First-principles data

crystal, symmetry, system, lab value, method, remark, calculated band gap [eV]
Sc5Se4S, Immm, "(010) surface, 10.7 Å film", -, HSE12s, -, 0.0
Ag2SeO4, Fddd, -, -, HSE06, -, 2.4
V4AuSiC2, P-6m2, "(11-20) facet, 4.4 Å thick film", -, vdW-DF-C09, -, 0.0
Ti2Co2Pd, P4/mbm, "(101) facet, 5.3 Å thick film", -, HSE06, -, 0.0
CdSiPAs, I2_12_12_1, -, -, GW (G0W0@HSE06), -, 1.9
Li4Ba2AsP3, Amm2, -, -, HSE06, -, 0.9
W3Mo, I4/mmm, "(100) surface, 11.1 Å film", -, HSE06, -, 0.0
LaPTe, Pnma, "(010) facet, 10.1 Å thick film", -, r2SCAN, -, 0.0
KNaRu2O6, C2/c, "(001) facet, 3.4 Å thick film", -, HSE06, "not the ground state; doubtful: a missing or small moment may come from starting with too little spin, or none", 1.0
CaY2O4, Fd-3m, -, -, DD-r2SCANH, -, 7.0
NaCoNi2O6, C2/m, "(010) surface, 12.5 Å film", -, HSE12s, -, 2.3
LaTlSSe, R3m, "(11-20) facet, 8.6 Å thick film", -, PBEsol, -, 1.8
ZrCu2Ga, Fm-3m, "(110) surface, 4.3 Å film", -, HISS, -, 0.0
MgHfAs2, R-3m, "(11-20) facet, 9.5 Å thick film", -, r2SCAN, -, 0.0
Ca8PN4, F-43m, "(001) facet, 15.7 Å thick film", -, PBEsol, -, 0.0
Y3ScSi6Ge6, Cm, -, -, r2SCAN, -, 0.0
LaCoGe2Si, Fmm2, -, -, HSE06, -, 0.0
NaO4I, C2/c, "(001) facet, 5.9 Å thick film", -, HSE06, -, 4.4
Sn3Se4, C2/m, "(110) facet, 11.5 Å thick film", -, HSE06, -, 0.2
TiHf2S6, P-31m, "atomically thin sheet, 2 ML", -, HSE06, -, 1.5
V11Co, Immm, "(001) facet, 6.1 Å thick film", -, HSE06, -, 0.0
hexagonal Ta2N, P-31m, "(10-11) facet, 13.4 Å thick film", "bulk Ta2N (phase not stated): band gap 0 eV (metallic, no gap)", mBEEF, -, 0.0
Ru2PtNi, R3m, -, -, PBEsol, -, 0.0
SrPtIn, -, "(001) film, about 14 Å thick (on the ordered crystal's own axes)", -, SG4, -, 0.0
SrScP, -, "(100)-oriented film, thickness t ≈ 10 Å (ordered-cell indices)", -, PBEsol, -, 0.0
CaAuAl, P4/nmm, "(100) facet, 19.3 Å thick film", -, HSEsol, -, 0.0
SrSb2, P2_1/m, -, -, optB88-vdW, -, 0.0
WRu5, -, "(10-10)-oriented film, thickness ≈ 8 Å, indexed as {11-20} in the underlying hexagonal cell, Ir substituted for the outermost Ru", -, PBEsol, -, 0.0
MgCd2HgSe4, I-42m, -, -, HSE06, -, 1.6
CuSn2GaO4, C2/m, "(100) facet, 11.3 Å thick film", -, HSE06, -, 2.1
HfPdCuSi2, I-4m2, -, -, HSE06, -, 0.0
VCoAs, Pnma, "(001) facet, 10.3 Å thick film", -, PBEsol, -, 0.0